Computed values

| formula | space group | system | method | remark | surface energy σ [J/m²] |
|---|---|---|---|---|---|
| Sr₂Pd | I4/mcm, #140 | (100) surface, t_film = 7.4 Å | HSE06 | doubtful: it includes the strain energy of another functional's geometry | 0.28 |
| cubic barium disilicide | - | (001) surface, t_film = 15.0 Å | HSE06 | doubtful: it includes the strain energy of another functional's geometry | 0.81 |
| LaRhPtAl₂ | P4/nmm, #129 | (100) surface, t_film = 6.5 Å | PET-MAD-S 1.6 (machine-learned potential) | - | 1.48 |
| Ta2Nb9 | C2/m | (001) surface, 6.2 Å film | PET-OMat-S (machine-learned potential) | - | 2.42 |
| MnFeAl₂ | Fm-3m, #225 | (110) surface, t_film = 4.1 Å | WC | doubtful: it includes the strain energy of another functional's geometry | 1.88 |
| Al4N3P | P3m1 | (11-20) surface, 6.5 Å film | PET-MAD-S 1.6 (machine-learned potential) | - | 1.20 |
| ordered Cd₀.₅Zn₀.₅S | P-4m2, #115 | (100) surface, t_film = 17.7 Å | LDA | doubtful: it includes the strain energy of another functional's geometry | 0.64 |
| Y₂Al | Pnma, #62 | (001) surface, t_film = 9.4 Å | optB88-vdW | doubtful: it includes the strain energy of another functional's geometry | 1.41 |
| Co5GeSi4 | P4/m | (110) surface, 13.6 Å film | PBEsol | - | 1.27 |
| RuNi₄Al₅ | C2/m, #12 | (110) surface, t_film = 7.7 Å | LDA | doubtful: it includes the strain energy of another functional's geometry | 2.16 |
| WCr₈ | I4/mmm, #139 | (110) surface, t_film = 18.2 Å | r2SCAN | - | 3.61 |
| Ca₄IrZn | C2/c, #15 | (001) surface, t_film = 5.5 Å | HSE06 | doubtful: it includes the strain energy of another functional's geometry | 0.41 |
| Sc4Pd2Al | R-3m | (0001) surface, 22.0 Å film | PET-OMat-S (machine-learned potential) | - | 0.85 |
| Sc₂AgGa | P4/mmm, #123 | (110) surface, t_film = 7.0 Å | PET-OMAD-S (machine-learned potential) | - | 1.21 |
| Cu3Au-type TiPt₃ | - | (311) surface, t_film = 7.1 Å | MEAM (force field) | - | 2.73 |
| MgLaNi₂Si₂ | P-3m1, #164 | (11-20) surface, t_film = 8.2 Å | MS-B86bl | doubtful: it includes the strain energy of another functional's geometry | 1.32 |
| Fr₄OCl₂ | I4/mmm, #139 | (100) surface, t_film = 11.6 Å | PET-MAD-S 1.6 (machine-learned potential) | - | 0.05 |
| SrPd₂Ga | P6₃/mmc, #194 | (10-10) surface, t_film = 11.3 Å | HSE06 | doubtful: it includes the strain energy of another functional's geometry | 1.12 |
| CeCoSb2 | P4/nmm | (100) surface, 8.6 Å film | PET-OMat-S (machine-learned potential) | - | 0.76 |
| LuPtP | P-6m2 | (11-20) surface, 10.1 Å film | LDA | doubtful: it includes the strain energy of another functional's geometry | 1.74 |
| Ca2Mg2Cu | R-3m | (11-20) surface, 7.8 Å film | r2SCAN | - | 0.71 |
| Y2PtGa2 | C2/m | (010) surface, 6.4 Å film | PET-OMAD-S (machine-learned potential) | - | 1.38 |
| NbPd₇ | I4/mmm, #139 | (100) surface, t_film = 5.9 Å | r2SCAN | - | 1.97 |
| Cd2OS | I-42d | (110) surface, 7.7 Å film | SevenNet-l3i5 (machine-learned potential) | - | 0.47 |
| WCo₅ | P-62m, #189 | (10-10) surface, t_film = 15.1 Å | EAM (force field) | - | 2.06 |
| KGaPo2 | I4/mcm | (100) surface, 8.7 Å film | r²SCAN+D3(BJ)-ATM+SOC | doubtful: it includes the strain energy of another functional's geometry | 0.29 |
| CrAl | P4/nmm, #129 | (110) surface, t_film = 12.6 Å | LDA | doubtful: it includes the strain energy of another functional's geometry | 2.23 |
| Ca₂IrZn₆ | P-3m1, #164 | (0001) surface, t_film = 17.9 Å | optPBE-vdW | doubtful: it includes the strain energy of another functional's geometry | 0.91 |
| Fe₂CuAl₃ | P4/mmm, #123 | (110) surface, t_film = 6.1 Å | r2SCAN | - | 1.56 |
| NiCu₂Al₂ | Cm, #8 | (010) surface, t_film = 5.3 Å | PBEsol | - | 1.93 |
| Pd₂AgSn₂ | P-3m1, #164 | (10-10) surface, t_film = 3.9 Å | PET-OMat-S (machine-learned potential) | - | 1.01 |
| MoNi₂Si₃ | R3m, #160 | (11-20) surface, t_film = 5.6 Å | PET-OMat-S (machine-learned potential) | - | 1.69 |